Computed values

Formula; Symmetry; expt.; Functional; Cell parameter a [angstrom]; Cell parameter along the c axis [angstrom]; Calculated density [g/cm^3]; Mean NN distance [angstrom]; Mean interatomic distance between silicon and its 4 nearest neighbouring atoms [angstrom]
bct Si; I4/mmm; Si (phase not stated): density = 2.33 g/cm³ (p+ diffused layer); DFT (r2SCAN); 6.649; 3.842; 2.197; 2.342; 2.360